DFT results

Compound; Symmetry; Case; Functional; Remark; Result
Co3 Ru1 Si8; R-3m; at p = 6 GPa; revTPSS; -; density of states within about 0.4 eV of the Fermi level 0.325 states/eV per atom
S3 Se5 Ti3 W1; Pm; lattice parameters set to WMo3S3Se5 values; LDA; -; density of states within about 0.4 eV of the Fermi level 0.534 states/eV per atom
Mo3 Se8 V1; Pmm2; -; PBE+D2; -; density of states within about 0.4 eV of the Fermi level 0.284 states/eV per atom
ordered Ga0.5Al2.5N2As; P3m1; (0001) biaxial strain, ε_∥ = +3%, ε_⊥ = 0; PBE; -; "density of states within about 0.4 eV of the Fermi level 0.099 states/eV per atom; energy relative to the unstrained cell 19.64 meV/atom; mean in-plane stress, positive in tension 6.894 GPa"
Ba2Cu3O4Cl2; I4/mmm; +2.25% shear strain between [001] and [100]; PBEsol; -; "density of states within about 0.4 eV of the Fermi level 0.294 states/eV per atom; energy relative to the unstrained cell 0.366 meV/atom; shear stress 0.322 GPa"
Mg2 Ni1; P6222; at p = 20 GPa; LAK; -; density of states within about 0.4 eV of the Fermi level 0.406 states/eV per atom
Hf3 Pb1 Se8; Cmmm; -; PBE; -; density of states within about 0.4 eV of the Fermi level 0.422 states/eV per atom
Nb3CO2; P-3m1; -; PBEsol; -; density of states within about 0.4 eV of the Fermi level 0.448 states/eV per atom
Co3 Ni1 Si8; Pm-3m; -; LDA; -; density of states within about 0.4 eV of the Fermi level 0.284 states/eV per atom
Na2 Sr1 Ta2 Te7; I4/mmm; -; PBE; -; density of states within about 0.4 eV of the Fermi level 0.525 states/eV per atom
Nb5 P6; P63/mcm; biaxially strained by +1.5% in the (0001) plane; rVV10; -; "density of states within about 0.4 eV of the Fermi level 0.533 states/eV per atom; energy relative to the unstrained cell 4.806 meV/atom; mean in-plane stress, positive in tension 2.995 GPa"
Co1 Mn2 Ni1; Pmmm; (100) biaxial strain, ε_∥ = +2.25%, ε_⊥ = 0; PBEsol; -; "density of states within about 0.4 eV of the Fermi level 1.298 states/eV per atom; spin polarisation near the Fermi level -22.24 %; largest spin moment on one atom 2.762 μB"
Hf1 S4 V1; Pc; -; SCAN; -; "density of states within about 0.4 eV of the Fermi level 0.212 states/eV per atom; spin polarisation near the Fermi level 79.34 %; largest spin moment on one atom 1.395 μB"
VMo3STe7; P3m1; -; LDA; -; "density of states within about 0.4 eV of the Fermi level 0.326 states/eV per atom; spin polarisation near the Fermi level -11.39 %; largest spin moment on one atom 0.632 μB"
ordered NbSTe0.5Se0.5; R3m; biaxially strained by +0.75% in the (0001) plane; LDA; -; density of states within about 0.4 eV of the Fermi level 0.743 states/eV per atom
Mo1 S8 Ta1 W2; Pmm2; applied [100]–[001] shear of +4.5%; r2SCAN+D3(BJ); -; "density of states within about 0.4 eV of the Fermi level 0.202 states/eV per atom; energy relative to the unstrained cell 10.11 meV/atom; shear stress 3.945 GPa"
Ta6NbC7; Immm; +2% biaxial strain in the (010) plane, other dimensions held; r2SCAN; -; "density of states within about 0.4 eV of the Fermi level 0.324 states/eV per atom; mean in-plane stress, positive in tension 15.69 GPa"
Co1 Rh1; Imma; -; PBEsol; -; "density of states within about 0.4 eV of the Fermi level 1.473 states/eV per atom; spin polarisation near the Fermi level -15.84 %; largest spin moment on one atom 1.675 μB; energy relative to the R-3m order -4.651 meV/atom"
Co2 Pd3 Si10; I4/mmm; biaxially strained by +0.8% in the (001) plane; vdW-DF; -; "density of states within about 0.4 eV of the Fermi level 0.339 states/eV per atom; energy relative to the unstrained cell 0.556 meV/atom; mean in-plane stress, positive in tension 0.595 GPa"
TaMo5N6; C2/m; at 6 GPa; WC; -; density of states within about 0.4 eV of the Fermi level 0.425 states/eV per atom
MoReSn2S8; P3m1; -; LDA; -; density of states within about 0.4 eV of the Fermi level 0.255 states/eV per atom
AlB5N4As2; P3m1; -; GFN1-xTB (tight binding); -; density of states within about 0.4 eV of the Fermi level 0.368 states/eV per atom
S4 Se4 Ta1 W3; P3m1; -; LAK; -; density of states within about 0.4 eV of the Fermi level 0.180 states/eV per atom
N7 Ti4 V3; C2/m; -; LDA; -; density of states within about 0.4 eV of the Fermi level 0.490 states/eV per atom
B4 W1 Zr1; P-6m2; lattice parameters set to NbWB4 values; PBE; -; density of states within about 0.4 eV of the Fermi level 0.185 states/eV per atom
Ag1 Al6 Hf4 Zn1; C2/m; applied [010]–[100] shear of +3%; rev-vdW-DF2; -; "density of states within about 0.4 eV of the Fermi level 0.545 states/eV per atom; energy relative to the unstrained cell 4.051 meV/atom; shear stress 2.464 GPa"
Nb3 O8 Ti1; Immm; -; PBE; -; density of states within about 0.4 eV of the Fermi level 0.430 states/eV per atom
ordered Zr0.125Ti0.875Si; Amm2; -; r2SCAN+rVV10; -; density of states within about 0.4 eV of the Fermi level 0.520 states/eV per atom
HfZr2N3; P2/m; +0.75% biaxial strain in the (001) plane; PBEsol; -; density of states within about 0.4 eV of the Fermi level 0.326 states/eV per atom
1T-PtSSe; -; P3m1-type order, 100% pairs of dissimilar atoms; PBE+D3(BJ); -; "density of states within about 0.4 eV of the Fermi level 0.185 states/eV per atom; energy relative to the P3m1 order with 60% unlike pairs -4.514 meV/atom"
MgCu2CoO4; Pm; -; optB88-vdW; -; "density of states within about 0.4 eV of the Fermi level 0.768 states/eV per atom; largest spin moment on one atom 2.348 μB"
Co1 Ni3 Si8; Pm-3m; biaxially strained by +0.8% in the (110) plane; PBEsol; doubtful; density of states within about 0.4 eV of the Fermi level 0.178 states/eV per atom